Calculated properties

- clean Cu2O(111) slab, C atom (in C8H21N2Si; bonded to N and 3 C; one of 2 alike) of reacted SiH2(NHtBu)2 (split into C8H21N2Si (on Cu and O) and OH (with O from the slab, with no bond to the surface)), surface concentration Γ = 0.81 nm⁻²: r2SCAN on r2SCAN+rVV10 geometries (remark: another termination may be more stable; the surface is metastable, as it has a lower form; includes a rearrangement of the slab; other products may be lower) Bader charge of C (ground state) 0.47 e, Bader charge of C (with the core hole, counting its charge) -0.67 e, adsorbate's gain of Bader electrons with the core hole (which overstates the charge transfer) 0.19, range of the initial-state C 1s shifts over the like atoms (highest less lowest) 0.06 eV
- fully NH-covered TiN(111), with NH on the N sites that continue the bulk lattice, C atom (in C4H10AlO; bonded to 3 H and Al) of the adsorbed product of the step N-H* + AlMe2(OiPr) → N-AlMe(OiPr)* + CH4, surface concentration Γ = 1.08 nm⁻²: r2SCAN on r2SCAN+rVV10 geometries (remark: an idealized termination; the product may have lower forms; the hole is probably overscreened in this small cell) Bader charge of C (with the core hole, counting its charge) -1.36 e, adsorbate's gain of Bader electrons with the core hole (which overstates the charge transfer) 0.34
- α-cristobalite SiO2(101) surface with 4.9 single silanol groups per nm², C atom (in C5H12CuNO; bonded to 3 H and N; 1.3 Å above the adsorbate-free surface's top heavy atom) of the adsorbed product of the step O-H* + Cu(dmap)2 → O-Cu(dmap)* + Hdmap (dmap = 1-dimethylamino-2-propoxo), surface concentration Γ = 0.61 nm⁻²: r2SCAN on r2SCAN+rVV10 geometries (remark: the product may have lower forms) Bader charge of C (ground state) 0.33 e, Bader charge of C (with the core hole, counting its charge) -0.76 e, adsorbate's gain of Bader electrons with the core hole (which overstates the charge transfer) 0.10
- 0.25 ML O(hcp)/Ru(0001)-(2×2), C atom (bonded to 3 H and F) of intact adsorbed CH3F, surface concentration Γ = 0.99 nm⁻²: r2SCAN on r2SCAN+rVV10 geometries Bader charge of C (ground state) 0.44 e, Bader charge of C (with the core hole, counting its charge) -0.62 e, adsorbate's gain of Bader electrons with the core hole (which overstates the charge transfer) 0.48
- 4H-SiC, Cl substituting for C neighboring B substituting for Si, 4H structure, charge state 0, at the carbon site coordinated by 4 Si at 1.88 to 1.90 Å and the silicon site coordinated by 4 C at 1.88 to 1.89 Å: r2SCAN meta-GGA Bader charge of C (mean over 2 atoms 3.9 Å from the defect's centre) -2.74 e, Bader charge of C (one atom 4.1 Å from the defect's centre) -2.74 e
- bare Cu(111), C atom (bonded to 3 H and C) of intact adsorbed HNEtMe, coverage 1.14 per nm²: r2SCAN on r2SCAN+rVV10 geometries Bader charge of C (ground state) -0.01 e
- pristine (10-10) facet of β-phase Si3N4, C atom (bonded to 2 H, C and Zn; C-C 1.53 Å, C-Zn 1.99 Å) of intact adsorbed ZnEt2, surface concentration Γ = 0.76 nm⁻²: r2SCAN on r2SCAN+rVV10 geometries (remark: at best metastable, as a reacted form is lower) Bader charge of C (ground state) -0.23 e, Bader charge of C (with the core hole, counting its charge) -1.13 e, adsorbate's gain of Bader electrons with the core hole (which overstates the charge transfer) 0.20
- hydroxylated (111) surface of bixbyite-type In2O3 with a bridging OH coverage of 3.4 nm⁻², C atom (in C12H33HfN4; bonded to 2 H, N and C; C-N 1.49 Å, C-C 1.52 Å; one of 2 alike) of reacted Hf(NEtMe)4 (turned into C12H33HfN4 (with H from the slab, on O)), surface concentration Γ = 0.56 nm⁻²: r2SCAN on r2SCAN+rVV10 geometries (remark: other products may be lower) Bader charge of C (ground state) 0.30 e, Bader charge of C (with the core hole, counting its charge) -0.78 e, adsorbate's gain of Bader electrons with the core hole (which overstates the charge transfer) 0.12, range of the initial-state C 1s shifts over the like atoms (highest less lowest) 0.10 eV
- bare bixbyite Y2O3(111), C atom (in CHO2; bonded to H and 2 O) of reacted HCOOH (split into CHO2 (on Y) and H (on O)), coverage 0.52 per nm²: r2SCAN on r2SCAN+rVV10 geometries (remark: other products may be lower; less sure, as electrons probably drifted into a level that the hole pulls down) Bader charge of C (with the core hole, counting its charge) 0.50 e, adsorbate's gain of Bader electrons with the core hole (which overstates the charge transfer) 0.45
- bare NiSi (010) substrate (Pnma axes, b < a, c), C atom (bonded to 3 H and Al) of intact adsorbed AlMe2(OiPr), surface concentration Γ = 0.44 nm⁻²: r2SCAN on r2SCAN+rVV10 geometries (remark: the thin slab distorts; the surface is metastable, as it has a lower form; at best metastable, as a reacted form is lower) Bader charge of C (ground state) -0.73 e, Bader charge of C (with the core hole, counting its charge) -1.35 e, adsorbate's gain of Bader electrons with the core hole (which overstates the charge transfer) 0.33
- an extra C atom in amorphous Mo2C, in one cell, at the most stable site, with nearby atoms Mo 2.06, Mo 2.09, Mo 2.11, Mo 2.13, Mo 2.13, Mo 2.23 Å away: r2SCAN meta-GGA (remark: a learned potential made the glass) Bader charge of C -1.49 e, rough partial volume of C 6.0 Å³, largest displacement of a host atom (one of Mo) 0.22 Å
- a-Ta2O5 functionalized with OH at 4.7 groups/nm², C atom (in C6H17HfN2O; bonded to 3 H and C; one of 2 alike) of the adsorbed product of the step O-Hf(NEtMe)3* + H2O → O-Hf(NEtMe)2(OH)* + HNEtMe (earlier: Hf(NEtMe)4 binds at O-H and loses NEtMe as HNEtMe), surface concentration Γ = 0.79 nm⁻²: r2SCAN on r2SCAN+rVV10 geometries (remark: one small patch, and a learned potential made the glass; the surface is metastable, as it has a lower form; the product may have lower forms) Bader charge of C (ground state) 0.01 e, Bader charge of C (with the core hole, counting its charge) -1.10 e, adsorbate's gain of Bader electrons with the core hole (which overstates the charge transfer) 0.06, range of the initial-state C 1s shifts over the like atoms (highest less lowest) 0.20 eV
- amorphous Al2O3 surface with F at an areal density of 7.2 atoms/nm², C atom (bonded to H and 2 C) of intact adsorbed hexafluoroacetylacetone (enol), surface concentration Γ = 0.90 nm⁻²: r2SCAN on r2SCAN+rVV10 geometries (remark: one small patch, and a learned potential made the glass; the surface is metastable, as it has a lower form; less sure, as electrons probably drifted into a level that the hole pulls down) Bader charge of C (with the core hole, counting its charge) -1.20 e, adsorbate's gain of Bader electrons with the core hole (which overstates the charge transfer) 0.15
- hydroxylated monoclinic ZrO2 (-111) facet with 4.5 μ-OH groups per nm², C atom (bonded to 3 H and C; C-C 1.53 Å; one of 2 alike) of intact adsorbed GaEt3, surface concentration Γ = 0.75 nm⁻²: r2SCAN on r2SCAN+rVV10 geometries (remark: a bond of the surface opens) Bader charge of C (ground state) 0.03 e, Bader charge of C (with the core hole, counting its charge) -1.08 e, adsorbate's gain of Bader electrons with the core hole (which overstates the charge transfer) 0.10
- m-HfO2, Sr substituting for Hf neighboring C substituting for O, charge +2, on the O site with 3 Hf at 2.04 to 2.14 Å, atom: C with 2 O at 1.30 to 1.35 Å and 2 Hf at 2.38 to 2.58 Å, part of the defect: r2SCAN meta-GGA Bader charge of C (ground state) 1.16 e
- Si0.5Ge0.5(100) with all dimers as OH–Si–Ge–H, alternating in orientation along the row, C atom (in C2H5; bonded to 3 H and C) of reacted AlEt3 (split into C4H11AlO (with OH from the slab, with no bond to the surface) and C2H5 (on Si)), surface concentration Γ = 0.82 nm⁻²: r2SCAN on r2SCAN+rVV10 geometries (remark: one random arrangement of the alloy; other products may be lower) Bader charge of C (ground state) 0.03 e, Bader charge of C (with the core hole, counting its charge) -1.09 e, adsorbate's gain of Bader electrons with the core hole (which overstates the charge transfer) 0.19
- hydroxylated anatase TiO2(001) at a terminal OH coverage of 4.7 nm⁻², C atom (bonded to 3 H and N; 2.0 Å above the adsorbate-free surface's top heavy atom; one of 2 alike) of intact adsorbed HfCp(NMe2)3, surface concentration Γ = 0.78 nm⁻²: r2SCAN on r2SCAN+rVV10 geometries (remark: the real surface's full reconstruction is left out; at best metastable, as a reacted form is lower) Bader charge of C (ground state) 0.41 e, Bader charge of C (with the core hole, counting its charge) -0.73 e, adsorbate's gain of Bader electrons with the core hole (which overstates the charge transfer) 0.08, range of the initial-state C 1s shifts over the like atoms (highest less lowest) 0.25 eV
- Ir(111) with one fcc-bound O atom per four top-layer Ir atoms (2×2 periodicity), C atom (in C7H9; bonded to H and 2 C, and to Ir of the surface; one of 2 alike) of the adsorbed product of the step Ru(EtCp)2 → Ru(EtCp)* + EtCp*, surface concentration Γ = 0.98 nm⁻²: r2SCAN on r2SCAN+rVV10 geometries (remark: the product may have lower forms) Bader charge of C (ground state) -0.07 e, Bader charge of C (with the core hole, counting its charge) -1.15 e, adsorbate's gain of Bader electrons with the core hole (which overstates the charge transfer) 0.88, range of the initial-state C 1s shifts over the like atoms (highest less lowest) 0.13 eV
- clean Mo(110), C atom (bonded to N and 3 C; one of 2 alike) of intact adsorbed W(NtBu)2(NMe2)2, surface concentration Γ = 0.65 nm⁻²: r2SCAN on r2SCAN+rVV10 geometries (remark: partly dissociated, with a bond stretched by over 18%; at best metastable, as a reacted form is lower) Bader charge of C (ground state) 0.42 e, Bader charge of C (with the core hole, counting its charge) -0.66 e, adsorbate's gain of Bader electrons with the core hole (which overstates the charge transfer) 0.64, range of the initial-state C 1s shifts over the like atoms (highest less lowest) 0.10 eV
- Si(100)-(2×1), with one Cl on each dimer atom, C atom (in C4H11O3P; bonded to 2 H and 2 C; C-C 1.52 to 1.53 Å) of reacted BuPO3H2 (bonded to the surface, from which Cl came loose), coverage 0.42 per nm²: r2SCAN on r2SCAN+rVV10 geometries (remark: other products may be lower) Bader charge of C (ground state) 0.05 e, Bader charge of C (with the core hole, counting its charge) -1.05 e, adsorbate's gain of Bader electrons with the core hole (which overstates the charge transfer) 0.09
- clean Pt(111), C atom (in CO; bonded to O, and to Pt of the surface) of reacted Mo(CO)6 (split into C5MoO5 (on Pt) and CO (on Pt)), surface concentration Γ = 0.94 nm⁻²: r2SCAN on r2SCAN+rVV10 geometries (remark: other products may be lower) Bader charge of C (ground state) 1.13 e, Bader charge of C (with the core hole, counting its charge) 0.42 e, adsorbate's gain of Bader electrons with the core hole (which overstates the charge transfer) 1.13
- ZrN (No. 225), substitutional C on the N site at the coherent (111) twin boundary with the mirror plane on the cation layer: r2SCAN meta-GGA Bader charge of C (on the site nearest the fault plane) -2.16 e, distance from C to its nearest atom (on the site nearest the fault plane) 2.25 Å, Bader charge of C (far from the fault) -2.22 e, distance from C to its nearest atom (far from the fault) 2.279 Å, relaxation volume (far from the fault) 2.0 Å³
- bare θ-TaN(0001), ending in Ta, C atom (in C4H12NSi; bonded to 3 H and Si) of reacted SiMe3(NMe2) (split into C4H12NSi (on Ta), CH2 (on Ta) and H (on Ta)), surface concentration Γ = 1.12 nm⁻²: r2SCAN on r2SCAN+rVV10 geometries (remark: the surface is metastable, as it has a lower form; other products may be lower) Bader charge of C (ground state) -0.73 e, Bader charge of C (with the core hole, counting its charge) -1.39 e, adsorbate's gain of Bader electrons with the core hole (which overstates the charge transfer) 0.65
- bare Ni(111), C atom (in C2H6N; bonded to 3 H and N; one of 2 alike) of the adsorbed product of the step Ti(NMe2)4 → Ti(NMe2)3* + NMe2*, coverage 1.20 per nm²: r2SCAN on r2SCAN+rVV10 geometries (remark: the product may have lower forms) Bader charge of C (ground state) 0.34 e, Bader charge of C (with the core hole, counting its charge) -0.77 e, adsorbate's gain of Bader electrons with the core hole (which overstates the charge transfer) 0.61, range of the initial-state C 1s shifts over the like atoms (highest less lowest) 0.32 eV
- bare Al(111), C atom (bonded to 3 H and C; one of 4 alike) of intact adsorbed Si(OEt)4, coverage 0.91 per nm²: r2SCAN on r2SCAN+rVV10 geometries (remark: the hole is probably overscreened in this small cell; a charge-transfer final state, so the main line may lie higher) Bader charge of C (with the core hole, counting its charge) -1.16 e, adsorbate's gain of Bader electrons with the core hole (which overstates the charge transfer) 0.60
- hydroxylated hexagonal La2O3(0001), with 10.0 OH per nm², C atom (in C4H12N2Ti; bonded to 3 H and N; one of 4 alike) of the adsorbed product of the step O-H* + O-Ti(NMe2)3* → (O)2Ti(NMe2)2* + HNMe2 (earlier: Ti(NMe2)4 binds at O-H and loses NMe2 as HNMe2), coverage 0.83 per nm²: r2SCAN on r2SCAN+rVV10 geometries (remark: one of several forms of this termination; the surface is metastable, as it has a lower form; the product may have lower forms; a little less sure, as it converged slowly) Bader charge of C (with the core hole, counting its charge) -0.74 e, adsorbate's gain of Bader electrons with the core hole (which overstates the charge transfer) 0.15
- clean Co(0001), C atom (in CH3; bonded to 3 H, and to 3 Co of the surface) of the adsorbed product of the step InMe3 → InMe2* + Me*, surface concentration Γ = 1.19 nm⁻²: r2SCAN on r2SCAN+rVV10 geometries (remark: the product may have lower forms) Bader charge of C (ground state) -0.49 e, Bader charge of C (with the core hole, counting its charge) -1.23 e, adsorbate's gain of Bader electrons with the core hole (which overstates the charge transfer) 0.67
- bare MgO(100), C atom (bonded to 3 H and Si; one of 2 alike) of intact adsorbed SiMe2(NMe2)2, coverage 0.71 per nm²: r2SCAN on r2SCAN+rVV10 geometries Bader charge of C (ground state) -0.78 e, Bader charge of C (with the core hole, counting its charge) -1.41 e, adsorbate's gain of Bader electrons with the core hole (which overstates the charge transfer) 0.10
- h-BN (No. 194), C substituting for N neighboring C substituting for B, at the measured lattice, charge 0, atom: C with 1 C at 1.37 Å and 2 B at 1.50 Å, part of the defect: r2SCAN meta-GGA Bader charge of C (ground state) -1.22 e
- clean Ge(100)-p(2×2) with buckled dimers, C atom (bonded to O and 2 Co) of intact adsorbed dicobalt hexacarbonyl tert-butylacetylene, surface concentration Γ = 0.78 nm⁻²: r2SCAN on r2SCAN+rVV10 geometries (remark: partly dissociated, with a bond stretched by over 18%) Bader charge of C (ground state) 0.89 e
- clean AlN(10-10) slab, C atom (in C6H16NSi; bonded to H, 2 C and N; one of 2 alike) of reacted SiH3(NiPr2) (split into C6H16NSi (on Al and N) and H (on Al)), surface concentration Γ = 1.08 nm⁻²: r2SCAN on r2SCAN+rVV10 geometries (remark: other products may be lower) Bader charge of C (ground state) 0.29 e, Bader charge of C (with the core hole, counting its charge) -0.75 e, adsorbate's gain of Bader electrons with the core hole (which overstates the charge transfer) 0.16, range of the initial-state C 1s shifts over the like atoms (highest less lowest) 0.07 eV
- clean RuAl(110) slab, C atom (bonded to 2 H and 2 C; one of 2 alike) of intact adsorbed (benzene)(1,3-cyclohexadiene)ruthenium, surface concentration Γ = 1.00 nm⁻²: r2SCAN on r2SCAN+rVV10 geometries (remark: partly dissociated, with a bond stretched by over 18%; at best metastable, as a reacted form is lower) Bader charge of C (ground state) -0.01 e, Bader charge of C (with the core hole, counting its charge) -1.06 e, range of the initial-state C 1s shifts over the like atoms (highest less lowest) 0.16 eV